DFT results

[vdW-DF2] AlB2P3 in Cmc2_1: excess enthalpy over a mechanical mixture of P63mc BP and P63mc AlP = 145.6 meV per atom
[vdW-DF2] AlBP2 in Cm: excess enthalpy over a mechanical mixture of P63mc BP and P63mc AlP = 163.5 meV per atom